First-principles data

## K₂TeI₂Br₂ [No. 69]
r2SCAN meta-GGA results
hole effective mass (harmonic mean over directions): 1.893 m_0
Voigt–Reuss–Hill shear modulus: 5.28 GPa
VRH Young's modulus: 13.71 GPa
mixing energy relative to K₂TeI₄ and K₂TeBr₄ in the I4/mmm structure: -4.937 meV per atom
Poisson's ratio (Hill): 0.299
polycrystalline P-wave velocity: 2.225 km s⁻¹

## Na₄K₂Cs₂TeSe₃ [No. 6]
DFT (PBEsol) results
hole effective mass (harmonic mean over directions): 1.087 m_0
mixing energy relative to CsKNa₂Te₂ and CsKNa₂Se₂ in the P21/m structure: 10.09 meV per atom

## Au2In [I4/mcm], (101) surface, 13.6 Å film
r2SCAN+D3(BJ)-ATM results
calculated band gap: 0.0 eV

## MgScHfFe [P4mm], neutral Hf interstitial, 32-atom cell
r2SCAN meta-GGA results
largest displacement magnitude among host-lattice atoms: 2.942 Å

## AuGaGeSe4 [C2]
HSE06 hybrid DFT results
lattice constant a: 8.111 Å
lattice parameter b: 10.70 Å
c-axis lattice parameter: 5.735 Å
calculated density: 6.187 g/cm³
average nearest-neighbor distance ⟨dNN⟩: 2.421 Å
average distance from Ga to its 4 nearest neighbors: 2.435 Å

## Sn₃GeSe₄ [No. 6], Te_Se defect (site 1 of 4), 1 in every 16 substituted
optB88-vdW results
remark: doubtful: it includes the strain energy of another functional's geometry
energy of substitution: 0.4 eV

## KRbCd2Ir2Cl12 [C2]
r2SCAN meta-GGA results
remark: doubtful
hole effective mass (harmonic mean over directions): 3.050 m_0

## NbW3Mo2C3 [P3m1], Ti substituting for Nb, 1 in 4
MACE-MPA-0 (machine-learned potential) results
energy of substitution: -0.6 eV

## In₆N₂PAs₃ [No. 1], Ge_As defect (site 2 of 3), 1 in every 6 substituted
PET-OMat-S (machine-learned potential) results
energy of substitution: 1.0 eV

## manganese aluminum boride MAB phase, P_B defect, 1 in every 10 substituted
PBEsol+DMFT results
largest lasting magnetic moment of any d shell in the paramagnetic regime: 1.096 Bohr magnetons
max. instantaneous d moment: 2.157 Bohr magnetons

## wolframite indium tantalate [No. 13], Ge_Ta defect, 1 in every 4 substituted
DFT (PBEsol) results
energy of substitution: 6.7 eV

## AlInP₂ [No. 8], As_P defect (site 1 of 6), 1 in every 18 substituted
DFT-LDA results
remark: doubtful: it includes the strain energy of another functional's geometry
energy of substitution: 0.2 eV

## LaSrNaBr₆ [No. 143]
DD-PBE0 results
calculated largest spacing between adjacent energy levels near the Fermi level: 6.084 eV
calculated gap between the highest occupied and lowest unoccupied levels: 6.084 eV

## AlInTi₂ [No. 123]
WC results
density of electronic states g(E) within roughly 0.4 eV on either side of the Fermi level: 0.839 states/eV per atom

## Sn₂Ag₅Au₅ [No. 12], Pd_Au defect (next to 7 Ag, 3 Au and 2 Sn), 1 in every 15 substituted
HSE12s results
density of electronic states g(E) within roughly 0.4 eV on either side of the Fermi level: 0.251 states/eV per atom

## Pb₄CaS₅ [No. 87], Pbᵢ⁰ defect, 30 atoms/cell
N12 results
remark: doubtful
calculated largest spacing between adjacent energy levels near the Fermi level: 0.500 eV